According to MS2, AgAuIn₂Te₄ [Fmm2, #42] (remark: doubtful: it includes the strain energy of another functional's geometry) has an E_mix (ref. AuInTe₂ and AgInTe₂, both I4̄2m) of -3.528 meV atom⁻¹.